RPBE//rev-vdW-DF2 run on Ir4Si5 [P21/m] (remark: not checked against measurements) finished: Gf at 200 °C (harmonic phonon calculation) = -0.649 eV atom⁻¹, Gf at 300 °C (harmonic phonon calculation) = -0.649 eV atom⁻¹, Gf at 400 °C (harmonic phonon calculation) = -0.649 eV atom⁻¹
r2SCAN+rVV10//rev-vdW-DF2 run on D022 NbAl₃ (remark: not checked against measurements) finished: Gf at 200 °C (harmonic phonon calculation) = -0.441 eV atom⁻¹, Gf at 300 °C (harmonic phonon calculation) = -0.433 eV atom⁻¹, Gf at 400 °C (harmonic phonon calculation) = -0.425 eV atom⁻¹
optB88-vdW//rev-vdW-DF2 run on Pd2Si [P-62m] (remark: not checked against measurements; counts from a falsely ferromagnetic state of an element) finished: Gf at 200 °C (harmonic phonon calculation) = -0.623 eV atom⁻¹, Gf at 300 °C (harmonic phonon calculation) = -0.626 eV atom⁻¹, Gf at 400 °C (harmonic phonon calculation) = -0.630 eV atom⁻¹
optB88-vdW//rev-vdW-DF2 run on TaO2 [I41/a] (remark: not checked against measurements) finished: harmonic-phonon reaction free energy for formation from solid Ta and O₂ gas (200 °C, 1 bar) = -2.550 eV atom⁻¹, harmonic-phonon reaction free energy for formation from solid Ta and O₂ gas (300 °C, 1 bar) = -2.489 eV atom⁻¹, harmonic-phonon reaction free energy for formation from solid Ta and O₂ gas (400 °C, 1 bar) = -2.428 eV atom⁻¹